## ScInO<sub>3</sub> (space group R3c), +1% (10-10) biaxial strain, out-of-plane dimension fixed
PBEsol results
frequency of the lowest Γ-point optical mode (negative values denote imaginary frequencies): 134.8 cm^-1

## stannous fluoride (space group Fm-3m)
PBEsol results
remark: without LO-TO splitting
highest phonon wavenumber at q = 0 (without LO–TO splitting): 228 cm^-1

## CuAlF<sub>2</sub>Cl<sub>2</sub> (space group P4mm)
PBE+D3(BJ) results
formation enthalpy: -1.75 eV/atom

## CuAu-I ordered In<sub>0.5</sub>Ga<sub>0.5</sub>As
PET-MAD-S 1.6+D3(BJ) (machine-learned potential) results
volume per atom: 25.2 Å³/atom